DFT results

Within r²SCAN, Ti6VAl3 (P21/m) is found to have a mean Bader basin volume (Ti) of 13.8 Å³, a mean Bader basin volume (V) of 19.1 Å³ and a mean Bader basin volume (Al) of 20.6 Å³.
LaAg7Ga5 (Imm2) was studied in r²SCAN, where its resistivity times mean free path along worst axis equals 23.0 ×10⁻¹⁶ Ω m².
Ni3PtO (Pm-3m) was studied in r²SCAN, where its theoretical band gap with spin-orbit coupling equals 0.00 eV.
ZrTi5 (P-62m) was studied in r²SCAN, where its width of hyperbolic range equals 0.00 eV and its mean interband ε2 from 800 to 2500 nm equals 44.